Simulation summary

We ran scalar-relativistic r2SCAN on a neutral P atom interacting with a neutral Sc atom in vacuum (in the lowest electronic state located) and found that its energy of the next electron configuration found above the lowest (0.15 Å apart) is 0.51 eV, its energy of the next electron configuration found above the lowest (0.2 Å apart) is 0.46 eV, its energy of the next electron configuration found above the lowest (0.25 Å apart) is 0.25 eV, its energy of the next electron configuration found above the lowest (0.3 Å apart) is 0.48 eV, its energy of the next electron configuration found above the lowest (0.35 Å apart) is 0.79 eV and its energy of the next electron configuration found above the lowest (0.7 Å apart) is 0.21 eV.

We ran scalar-relativistic r2SCAN on a neutral Mg atom interacting with a neutral Ca atom in vacuum (in the lowest electronic state located) and found that its energy of the next electron configuration found above the lowest (0.8 Å apart) is 0.70 eV, its energy of the next electron configuration found above the lowest (0.9 Å apart) is 0.64 eV, its energy of the next electron configuration found above the lowest (1 Å apart) is 0.12 eV, its energy of the next electron configuration found above the lowest (1.1 Å apart) is 0.04 eV, its energy of the next electron configuration found above the lowest (1.2 Å apart) is 0.36 eV and its energy of the next electron configuration found above the lowest (1.3 Å apart) is 0.71 eV.

We ran scalar-relativistic r2SCAN on a neutral Ti atom interacting with a neutral I atom in vacuum (in the lowest electronic state located) and found that its energy of the next electron configuration found above the lowest (0.25 Å apart) is 0.55 eV, its energy of the next electron configuration found above the lowest (0.3 Å apart) is 0.87 eV, its energy of the next electron configuration found above the lowest (0.35 Å apart) is 0.82 eV, its energy of the next electron configuration found above the lowest (0.4 Å apart) is 0.10 eV, its energy of the next electron configuration found above the lowest (0.6 Å apart) is 0.52 eV and its energy of the next electron configuration found above the lowest (0.7 Å apart) is 0.45 eV.

When an isolated pair of neutral La and Au atoms (lowest electronic state found) is calculated with scalar-relativistic r2SCAN, the energy of the next electron configuration found above the lowest (1.1 Å apart) is 0.77 eV, the energy of the next electron configuration found above the lowest (1.2 Å apart) is 0.96 eV, the energy of the next electron configuration found above the lowest (1.3 Å apart) is 0.95 eV, the energy of the next electron configuration found above the lowest (1.4 Å apart) is 0.88 eV, the energy of the next electron configuration found above the lowest (1.5 Å apart) is 0.69 eV and the energy of the next electron configuration found above the lowest (1.6 Å apart) is 0.49 eV.

We ran scalar-relativistic r2SCAN on a neutral Ru atom interacting with a neutral Pd atom in vacuum (in the lowest electronic state located) and found that its energy of the next electron configuration found above the lowest (1.5 Å apart) is 0.34 eV, its energy of the next electron configuration found above the lowest (1.6 Å apart) is 0.49 eV, its energy of the next electron configuration found above the lowest (1.8 Å apart) is 0.43 eV, its energy of the next electron configuration found above the lowest (2 Å apart) is 0.82 eV and its energy of the next electron configuration found above the lowest (2.2 Å apart) is 0.58 eV.

When a neutral He atom interacting with a neutral Ca atom in vacuum (in the lowest electronic state located) is calculated with scalar-relativistic r2SCAN, the energy of the next electron configuration found above the lowest (0.6 Å apart) is 0.06 eV, the energy of the next electron configuration found above the lowest (0.7 Å apart) is 0.63 eV, the energy of the next electron configuration found above the lowest (0.8 Å apart) is 0.90 eV, the energy of the next electron configuration found above the lowest (1 Å apart) is 0.92 eV, the energy of the next electron configuration found above the lowest (1.1 Å apart) is 0.88 eV and the energy of the next electron configuration found above the lowest (1.2 Å apart) is 0.84 eV.

We ran scalar-relativistic r2SCAN on a neutral Li atom interacting with a neutral Zr atom in vacuum (in the lowest electronic state located) and found that its energy of the next electron configuration found above the lowest (0.6 Å apart) is 0.52 eV, its energy of the next electron configuration found above the lowest (0.7 Å apart) is 0.10 eV, its energy of the next electron configuration found above the lowest (0.8 Å apart) is 0.16 eV, its energy of the next electron configuration found above the lowest (0.9 Å apart) is 0.28 eV, its energy of the next electron configuration found above the lowest (1 Å apart) is 0.34 eV and its energy of the next electron configuration found above the lowest (1.1 Å apart) is 0.39 eV.

We ran scalar-relativistic r2SCAN on a neutral K atom interacting with a neutral Sr atom in vacuum (in the lowest electronic state located) and found that its energy of the next electron configuration found above the lowest (0.25 Å apart) is 0.98 eV, its energy of the next electron configuration found above the lowest (0.3 Å apart) is 0.96 eV, its energy of the next electron configuration found above the lowest (0.35 Å apart) is 0.42 eV, its energy of the next electron configuration found above the lowest (0.6 Å apart) is 0.90 eV, its energy of the next electron configuration found above the lowest (0.7 Å apart) is 0.11 eV and its energy of the next electron configuration found above the lowest (0.8 Å apart) is 0.43 eV.

We ran scalar-relativistic r2SCAN on a neutral Rh atom interacting with a neutral Tl atom in vacuum (in the lowest electronic state located) and found that its energy of the next electron configuration found above the lowest (0.4 Å apart) is 0.27 eV, its energy of the next electron configuration found above the lowest (0.45 Å apart) is 0.06 eV, its energy of the next electron configuration found above the lowest (0.5 Å apart) is 0.77 eV, its energy of the next electron configuration found above the lowest (1 Å apart) is 0.11 eV, its energy of the next electron configuration found above the lowest (1.1 Å apart) is 0.11 eV and its energy of the next electron configuration found above the lowest (1.2 Å apart) is 0.41 eV.

We ran scalar-relativistic r2SCAN on a neutral Cs atom interacting with a neutral Bi atom in vacuum (in the lowest electronic state located) and found that its energy of the next electron configuration found above the lowest (2.8 Å apart) is 0.52 eV and its energy of the next electron configuration found above the lowest (3 Å apart) is 0.28 eV.

When a neutral V atom interacting with a neutral Ni atom in vacuum (in the lowest electronic state located) is calculated with scalar-relativistic r2SCAN, the energy of the next electron configuration found above the lowest (0.2 Å apart) is 0.64 eV, the energy of the next electron configuration found above the lowest (0.25 Å apart) is 0.45 eV, the energy of the next electron configuration found above the lowest (0.3 Å apart) is 0.07 eV, the energy of the next electron configuration found above the lowest (0.5 Å apart) is 0.48 eV, the energy of the next electron configuration found above the lowest (0.6 Å apart) is 0.14 eV and the energy of the next electron configuration found above the lowest (0.7 Å apart) is 0.93 eV.

When a neutral B atom interacting with a neutral Ar atom in vacuum (in the lowest electronic state located) is calculated with scalar-relativistic r2SCAN, the energy of the next electron configuration found above the lowest (0.25 Å apart) is 0.29 eV, the energy of the next electron configuration found above the lowest (0.3 Å apart) is 0.36 eV, the energy of the next electron configuration found above the lowest (0.35 Å apart) is 0.67 eV, the energy of the next electron configuration found above the lowest (0.4 Å apart) is 0.73 eV, the energy of the next electron configuration found above the lowest (0.45 Å apart) is 0.58 eV and the energy of the next electron configuration found above the lowest (0.5 Å apart) is 0.17 eV.

We ran scalar-relativistic r2SCAN on a neutral Y atom interacting with a neutral Hf atom in vacuum (in the lowest electronic state located) and found that its energy of the next electron configuration found above the lowest (1.5 Å apart) is 0.31 eV, its energy of the next electron configuration found above the lowest (1.6 Å apart) is 0.02 eV, its energy of the next electron configuration found above the lowest (1.8 Å apart) is 0.40 eV, its energy of the next electron configuration found above the lowest (2 Å apart) is 0.17 eV and its energy of the next electron configuration found above the lowest (2.2 Å apart) is 0.27 eV.

We ran scalar-relativistic r2SCAN on a neutral Ti atom interacting with a neutral Cu atom in vacuum (in the lowest electronic state located) and found that its energy of the next electron configuration found above the lowest (0.25 Å apart) is 0.12 eV, its energy of the next electron configuration found above the lowest (0.3 Å apart) is 0.24 eV, its energy of the next electron configuration found above the lowest (0.35 Å apart) is 0.77 eV, its energy of the next electron configuration found above the lowest (0.4 Å apart) is 0.10 eV, its energy of the next electron configuration found above the lowest (0.5 Å apart) is 0.72 eV and its energy of the next electron configuration found above the lowest (0.6 Å apart) is 0.37 eV.

When a neutral Zn atom interacting with a neutral La atom in vacuum (in the lowest electronic state located) is calculated with scalar-relativistic r2SCAN, the energy of the next electron configuration found above the lowest (1.5 Å apart) is 0.28 eV, the energy of the next electron configuration found above the lowest (1.6 Å apart) is 0.24 eV, the energy of the next electron configuration found above the lowest (1.8 Å apart) is 0.04 eV, the energy of the next electron configuration found above the lowest (2 Å apart) is 0.19 eV, the energy of the next electron configuration found above the lowest (2.2 Å apart) is 0.30 eV and the energy of the next electron configuration found above the lowest (2.4 Å apart) is 0.36 eV.

When a neutral K atom interacting with a neutral Ru atom in vacuum (in the lowest electronic state located) is calculated with scalar-relativistic r2SCAN, the energy of the next electron configuration found above the lowest (2.4 Å apart) is 0.13 eV and the energy of the next electron configuration found above the lowest (2.6 Å apart) is 0.11 eV.

When an isolated pair of neutral Sc and Cr atoms (lowest electronic state found) is calculated with scalar-relativistic r2SCAN, the energy of the next electron configuration found above the lowest (0.3 Å apart) is 0.77 eV, the energy of the next electron configuration found above the lowest (0.35 Å apart) is 0.86 eV, the energy of the next electron configuration found above the lowest (0.4 Å apart) is 0.54 eV, the energy of the next electron configuration found above the lowest (0.45 Å apart) is 0.21 eV, the energy of the next electron configuration found above the lowest (0.5 Å apart) is 0.10 eV and the energy of the next electron configuration found above the lowest (0.9 Å apart) is 0.32 eV.

We ran scalar-relativistic r2SCAN on a neutral Na atom interacting with a neutral Ca atom in vacuum (in the lowest electronic state located) and found that its energy of the next electron configuration found above the lowest (0.4 Å apart) is 0.51 eV, its energy of the next electron configuration found above the lowest (0.5 Å apart) is 1 eV, its energy of the next electron configuration found above the lowest (0.6 Å apart) is 0.80 eV, its energy of the next electron configuration found above the lowest (0.7 Å apart) is 0.16 eV, its energy of the next electron configuration found above the lowest (0.8 Å apart) is 0.51 eV and its energy of the next electron configuration found above the lowest (0.9 Å apart) is 0.71 eV.

We ran scalar-relativistic r2SCAN on a neutral Na atom interacting with a neutral Pd atom in vacuum (in the lowest electronic state located) and found that its energy of the next electron configuration found above the lowest (0.5 Å apart) is 0.42 eV, its energy of the next electron configuration found above the lowest (0.6 Å apart) is 0.58 eV, its energy of the next electron configuration found above the lowest (0.7 Å apart) is 0.74 eV, its energy of the next electron configuration found above the lowest (0.8 Å apart) is 0.50 eV, its energy of the next electron configuration found above the lowest (0.9 Å apart) is 0.15 eV and its energy of the next electron configuration found above the lowest (1 Å apart) is 0.06 eV.

We ran scalar-relativistic r2SCAN on a neutral Kr atom interacting with a neutral Tl atom in vacuum (in the lowest electronic state located) and found that its energy of the next electron configuration found above the lowest (0.35 Å apart) is 0.46 eV, its energy of the next electron configuration found above the lowest (0.4 Å apart) is 0.79 eV, its energy of the next electron configuration found above the lowest (0.45 Å apart) is 0.54 eV, its energy of the next electron configuration found above the lowest (0.6 Å apart) is 0.45 eV, its energy of the next electron configuration found above the lowest (0.7 Å apart) is 0.39 eV and its energy of the next electron configuration found above the lowest (0.8 Å apart) is 0.28 eV.

When a neutral V atom interacting with a neutral In atom in vacuum (in the lowest electronic state located) is calculated with scalar-relativistic r2SCAN, the energy of the next electron configuration found above the lowest (1 Å apart) is 0.47 eV, the energy of the next electron configuration found above the lowest (1.1 Å apart) is 0.18 eV, the energy of the next electron configuration found above the lowest (1.2 Å apart) is 0.06 eV, the energy of the next electron configuration found above the lowest (1.3 Å apart) is 0.11 eV, the energy of the next electron configuration found above the lowest (1.4 Å apart) is 0.27 eV and the energy of the next electron configuration found above the lowest (1.5 Å apart) is 0.39 eV.

We ran scalar-relativistic r2SCAN on a neutral Be atom interacting with a neutral Mn atom in vacuum (in the lowest electronic state located) and found that its energy of the next electron configuration found above the lowest (1.5 Å apart) is 0.85 eV, its energy of the next electron configuration found above the lowest (1.6 Å apart) is 0.60 eV, its energy of the next electron configuration found above the lowest (1.8 Å apart) is 0.07 eV, its energy of the next electron configuration found above the lowest (2 Å apart) is 0.50 eV and its energy of the next electron configuration found above the lowest (2.2 Å apart) is 0.34 eV.

We ran scalar-relativistic r2SCAN on a neutral As atom interacting with a neutral Ag atom in vacuum (in the lowest electronic state located) and found that its energy of the next electron configuration found above the lowest (1.4 Å apart) is 0.97 eV.

We ran scalar-relativistic r2SCAN on an isolated pair of neutral Co and Re atoms (lowest electronic state found) and found that its energy of the next electron configuration found above the lowest (0.8 Å apart) is 0.91 eV, its energy of the next electron configuration found above the lowest (0.9 Å apart) is 0.73 eV, its energy of the next electron configuration found above the lowest (1 Å apart) is 0.43 eV, its energy of the next electron configuration found above the lowest (1.1 Å apart) is 0.09 eV, its energy of the next electron configuration found above the lowest (1.2 Å apart) is 0.15 eV and its energy of the next electron configuration found above the lowest (1.3 Å apart) is 0.32 eV.

When an isolated pair of neutral Ni and Tl atoms (lowest electronic state found) is calculated with scalar-relativistic r2SCAN, the energy of the next electron configuration found above the lowest (0.4 Å apart) is 0.62 eV, the energy of the next electron configuration found above the lowest (0.45 Å apart) is 0.37 eV, the energy of the next electron configuration found above the lowest (0.8 Å apart) is 0.13 eV, the energy of the next electron configuration found above the lowest (0.9 Å apart) is 0.85 eV, the energy of the next electron configuration found above the lowest (1.1 Å apart) is 0.52 eV and the energy of the next electron configuration found above the lowest (1.2 Å apart) is 0.38 eV.

When a neutral Mn atom interacting with a neutral Ta atom in vacuum (in the lowest electronic state located) is calculated with scalar-relativistic r2SCAN, the energy of the next electron configuration found above the lowest (0.3 Å apart) is 0.50 eV, the energy of the next electron configuration found above the lowest (0.4 Å apart) is 0.19 eV, the energy of the next electron configuration found above the lowest (0.45 Å apart) is 0.13 eV, the energy of the next electron configuration found above the lowest (0.5 Å apart) is 0.02 eV, the energy of the next electron configuration found above the lowest (0.6 Å apart) is 0.17 eV and the energy of the next electron configuration found above the lowest (0.7 Å apart) is 0.06 eV.

We ran scalar-relativistic r2SCAN on a neutral Li atom interacting with a neutral Hg atom in vacuum (in the lowest electronic state located) and found that its energy of the next electron configuration found above the lowest (1.6 Å apart) is 0.16 eV, its energy of the next electron configuration found above the lowest (1.8 Å apart) is 0.05 eV, its energy of the next electron configuration found above the lowest (2 Å apart) is 0.28 eV, its energy of the next electron configuration found above the lowest (2.2 Å apart) is 0.50 eV, its energy of the next electron configuration found above the lowest (2.4 Å apart) is 0.70 eV and its energy of the next electron configuration found above the lowest (2.6 Å apart) is 0.89 eV.

We ran scalar-relativistic r2SCAN on a neutral Y atom interacting with a neutral Tl atom in vacuum (in the lowest electronic state located) and found that its energy of the next electron configuration found above the lowest (0.9 Å apart) is 0.40 eV, its energy of the next electron configuration found above the lowest (1 Å apart) is 0.23 eV, its energy of the next electron configuration found above the lowest (1.2 Å apart) is 0.07 eV, its energy of the next electron configuration found above the lowest (1.3 Å apart) is 0.11 eV, its energy of the next electron configuration found above the lowest (1.4 Å apart) is 0.07 eV and its energy of the next electron configuration found above the lowest (1.5 Å apart) is 0.04 eV.

When a neutral H atom interacting with a neutral B atom in vacuum (in the lowest electronic state located) is calculated with scalar-relativistic r2SCAN, the energy of the next electron configuration found above the lowest (0.7 Å apart) is 0.27 eV, the energy of the next electron configuration found above the lowest (0.8 Å apart) is 0.30 eV, the energy of the next electron configuration found above the lowest (0.9 Å apart) is 0.36 eV and the energy of the next electron configuration found above the lowest (1 Å apart) is 0.43 eV.

We ran scalar-relativistic r2SCAN on a neutral Li atom interacting with a neutral Hf atom in vacuum (in the lowest electronic state located) and found that its energy of the next electron configuration found above the lowest (1.2 Å apart) is 0.54 eV, its energy of the next electron configuration found above the lowest (1.3 Å apart) is 0.44 eV, its energy of the next electron configuration found above the lowest (1.4 Å apart) is 0.33 eV, its energy of the next electron configuration found above the lowest (1.5 Å apart) is 0.22 eV, its energy of the next electron configuration found above the lowest (1.6 Å apart) is 0.11 eV and its energy of the next electron configuration found above the lowest (1.8 Å apart) is 0.12 eV.

We ran scalar-relativistic r2SCAN on a neutral H atom interacting with a neutral K atom in vacuum (in the lowest electronic state located) and found that its energy of the next electron configuration found above the lowest (0.1 Å apart) is 0.85 eV, its energy of the next electron configuration found above the lowest (0.125 Å apart) is 0.63 eV, its energy of the next electron configuration found above the lowest (0.15 Å apart) is 0.39 eV, its energy of the next electron configuration found above the lowest (0.2 Å apart) is 0.03 eV, its energy of the next electron configuration found above the lowest (0.25 Å apart) is 0.05 eV and its energy of the next electron configuration found above the lowest (0.3 Å apart) is 0.11 eV.

We ran scalar-relativistic r2SCAN on a neutral F atom interacting with a neutral Mg atom in vacuum (in the lowest electronic state located) (remark: the basis may hold a barely bound electron too tightly) and found that its energy of the next electron configuration found above the lowest (0.125 Å apart) is 0.48 eV.